Crystal; Symmetry; Functional; Remark; Result
ScPdCuGe2; I-4m2; SevenNet-l3i5 (machine-learned potential); -; "elastic stiffness constant C44 25.29 GPa; Poisson's ratio from the Hill-averaged bulk and shear moduli 0.440; polycrystalline longitudinal elastic wave velocity vl 4.256 km s⁻¹; vt (polycrystal) 1.397 km s⁻¹; Debye temperature from elastic wave velocities 185.2 K"
KHSe; R3m; LDA; -; elastic stiffness constant C44 11.95 GPa
ScZn2Ga; P4/mmm; PET-OMat-S (machine-learned potential); -; "elastic stiffness constant C44 53.30 GPa; Poisson's ratio from the Hill-averaged bulk and shear moduli 0.331; polycrystalline longitudinal elastic wave velocity vl 4.342 km s⁻¹; vt (polycrystal) 2.181 km s⁻¹; Debye temperature from elastic wave velocities 283.6 K"
LaPtAs; I41md; SevenNet-0 (machine-learned potential); -; "elastic stiffness constant C44 18.75 GPa; Poisson's ratio from the Hill-averaged bulk and shear moduli 0.407; polycrystalline longitudinal elastic wave velocity vl 3.704 km s⁻¹; vt (polycrystal) 1.469 km s⁻¹; Debye temperature from elastic wave velocities 174.2 K"
V2MoAu; P4/nmm; MACE-MPA-0 (machine-learned potential); -; "elastic stiffness constant C44 44.04 GPa; Poisson's ratio from the Hill-averaged bulk and shear moduli 0.376; polycrystalline longitudinal elastic wave velocity vl 5.064 km s⁻¹; vt (polycrystal) 2.258 km s⁻¹; Debye temperature from elastic wave velocities 306.7 K"
GeGaAsSe; P3m1; PET-OMAD-S+D3(BJ) (machine-learned potential); -; "elastic stiffness constant C44 23.55 GPa; Poisson's ratio from the Hill-averaged bulk and shear moduli 0.230"
CrPt5; P4/mmm; MACE-MPA-0 (machine-learned potential); -; "elastic stiffness constant C44 74.59 GPa; Poisson's ratio from the Hill-averaged bulk and shear moduli 0.363; polycrystalline longitudinal elastic wave velocity vl 4.168 km s⁻¹; vt (polycrystal) 1.933 km s⁻¹; Debye temperature from elastic wave velocities 262.0 K"
Be2CdHgS4; I-4; MACE-MPA-0+D3(BJ) (machine-learned potential); -; "elastic stiffness constant C44 47.44 GPa; Poisson's ratio from the Hill-averaged bulk and shear moduli 0.322; polycrystalline longitudinal elastic wave velocity vl 4.864 km s⁻¹; vt (polycrystal) 2.493 km s⁻¹; Debye temperature from elastic wave velocities 314.1 K"
CaZnPtGe2; I-4m2; PBEsol; doubtful: the cell is unstable against strain in DFT; "elastic stiffness constant C44 6.48 GPa; Poisson's ratio from the Hill-averaged bulk and shear moduli 0.412"
Ag3In2Ge; P6/mmm; MACE-MPA-0 (machine-learned potential); -; "elastic stiffness constant C44 11.40 GPa; Poisson's ratio from the Hill-averaged bulk and shear moduli 0.359; polycrystalline longitudinal elastic wave velocity vl 3.095 km s⁻¹; vt (polycrystal) 1.451 km s⁻¹; Debye temperature from elastic wave velocities 170.9 K"
alpha-thorium(IV) silicate; -; r2SCAN; -; "elastic stiffness constant C44 64.41 GPa; Poisson's ratio from the Hill-averaged bulk and shear moduli 0.347; polycrystalline longitudinal elastic wave velocity vl 6.253 km s⁻¹; vt (polycrystal) 3.028 km s⁻¹; Debye temperature from elastic wave velocities 425.6 K"
In5Ga2N3As4; R3m; PET-OMAD-S (machine-learned potential); -; "elastic stiffness constant C44 22.94 GPa; Poisson's ratio from the Hill-averaged bulk and shear moduli 0.361; estimated Vickers hardness (empirical correlation) 3.366 GPa; polycrystalline longitudinal elastic wave velocity vl 4.146 km s⁻¹; vt (polycrystal) 1.931 km s⁻¹; Debye temperature from elastic wave velocities 234.9 K"
ZnZr3Ti2; P4/mmm; PET-OMat-S (machine-learned potential); -; "elastic stiffness constant C44 53.19 GPa; Poisson's ratio from the Hill-averaged bulk and shear moduli 0.371; polycrystalline longitudinal elastic wave velocity vl 4.521 km s⁻¹; vt (polycrystal) 2.044 km s⁻¹; Debye temperature from elastic wave velocities 253.5 K"
SnZrBr6; R-3; PET-OMAD-S (machine-learned potential); -; "elastic stiffness constant C44 14.14 GPa; Poisson's ratio from the Hill-averaged bulk and shear moduli 0.236; polycrystalline longitudinal elastic wave velocity vl 2.542 km s⁻¹; vt (polycrystal) 1.494 km s⁻¹; Debye temperature from elastic wave velocities 156.2 K"
Ca3LaY3O9; R3; MACE-MPA-0+D3(BJ) (machine-learned potential); -; "elastic stiffness constant C44 24.05 GPa; Poisson's ratio from the Hill-averaged bulk and shear moduli 0.329; polycrystalline longitudinal elastic wave velocity vl 5.963 km s⁻¹; vt (polycrystal) 3.008 km s⁻¹; Debye temperature from elastic wave velocities 401.5 K"
VB3; R-3m; PET-OMAD-S (machine-learned potential); -; "elastic stiffness constant C44 209.1 GPa; Poisson's ratio from the Hill-averaged bulk and shear moduli 0.173; polycrystalline longitudinal elastic wave velocity vl 10.80 km s⁻¹; vt (polycrystal) 6.794 km s⁻¹; Debye temperature from elastic wave velocities 1100 K"
Ba2AuO2I; R-3m; PET-OMAD-S (machine-learned potential); -; "elastic stiffness constant C44 8.87 GPa; Poisson's ratio from the Hill-averaged bulk and shear moduli 0.371; polycrystalline longitudinal elastic wave velocity vl 2.924 km s⁻¹; vt (polycrystal) 1.324 km s⁻¹; Debye temperature from elastic wave velocities 146.4 K"
YNiP2; I-4m2; SevenNet-0 (machine-learned potential); -; "elastic stiffness constant C44 44.25 GPa; Poisson's ratio from the Hill-averaged bulk and shear moduli 0.335; polycrystalline longitudinal elastic wave velocity vl 5.722 km s⁻¹; vt (polycrystal) 2.851 km s⁻¹; Debye temperature from elastic wave velocities 370.9 K"
Cd6S5Se; R3m; Stillinger-Weber (force field); -; "elastic stiffness constant C44 36.97 GPa; Poisson's ratio from the Hill-averaged bulk and shear moduli 0.229; polycrystalline longitudinal elastic wave velocity vl 4.745 km s⁻¹; vt (polycrystal) 2.815 km s⁻¹; Debye temperature from elastic wave velocities 316.1 K"
BaIrSnO6; P312; MACE-MPA-0 (machine-learned potential); not the ground state; "elastic stiffness constant C44 26.41 GPa; Poisson's ratio from the Hill-averaged bulk and shear moduli 0.344; polycrystalline longitudinal elastic wave velocity vl 4.287 km s⁻¹; vt (polycrystal) 2.093 km s⁻¹; Debye temperature from elastic wave velocities 275.0 K"
CsLaMo2O8; P-3m1; PBEsol; -; "elastic stiffness constant C44 8.51 GPa; Poisson's ratio from the Hill-averaged bulk and shear moduli 0.295; polycrystalline longitudinal elastic wave velocity vl 2.992 km s⁻¹; vt (polycrystal) 1.613 km s⁻¹; Debye temperature from elastic wave velocities 190.0 K"
MgCuZn2Se4; I-42m; PET-OMAD-S (machine-learned potential); -; "elastic stiffness constant C44 23.90 GPa; Poisson's ratio from the Hill-averaged bulk and shear moduli 0.368; polycrystalline longitudinal elastic wave velocity vl 4.108 km s⁻¹; vt (polycrystal) 1.879 km s⁻¹; Debye temperature from elastic wave velocities 223.1 K"
SrLiSb; P-6m2; PET-OMat-S (machine-learned potential); -; "elastic stiffness constant C44 13.51 GPa; Poisson's ratio from the Hill-averaged bulk and shear moduli 0.226; polycrystalline longitudinal elastic wave velocity vl 3.774 km s⁻¹; vt (polycrystal) 2.247 km s⁻¹; Debye temperature from elastic wave velocities 240.8 K"
Bi3O4Br; P4/mmm; MACE-MPA-0 (machine-learned potential); -; "elastic stiffness constant C44 7.30 GPa; Poisson's ratio from the Hill-averaged bulk and shear moduli 0.362; polycrystalline longitudinal elastic wave velocity vl 3.445 km s⁻¹; vt (polycrystal) 1.604 km s⁻¹; Debye temperature from elastic wave velocities 201.9 K"